Simulation summary

Task: estimate the GGA-PBE result for As_Se (next to 3 Zn) in a sheet of ZnBi2Se4 (25% As doping) (remark: doubtful).
Answer: work function φ 5.47 eV

Task: estimate the GGA-PBEsol result for a (11-20)-oriented CoMnN2 surface (space group R3m) (4.5 Å thick film) (remark: doubtful).
Answer: surface energy per unit area 1.69 J m-2